LDA gives the (110) facet of L21 TiRu2Al (12.8 Å thick film) a work function of 4.9 eV.
GGA-PBEsol predicts that the (11-20) facet of hexagonal NiTe (4.0 Å thick film) has a work function of 4.3 eV.